Simulation summary

AgCuNiSn [R-3m, no. 166], (10-10) facet, film thickness 3.8 Å by HISS (remark: doubtful: it includes the strain energy of another functional's geometry) → specific surface energy 1.2 J/m²
hexagonal close-packed Ni, (10-11) facet, film thickness 9.4 Å by CHGNet 0.3.0 (machine-learned potential) → specific surface energy 1.9 J/m² [observed: Ni (Fm-3m): mean surface energy 2.28 J/m² (solid-vapor surface)]
CaPdCuZn [R3m, no. 160], (11-20) facet, film thickness 4.3 Å by vdW-DF-C09 (remark: doubtful: it includes the strain energy of another functional's geometry) → specific surface energy 1.4 J/m²
MgPd6Ag5 [Cmmm], (010) surface, 18.0 Å film by r2SCAN → specific surface energy 1.3 J/m²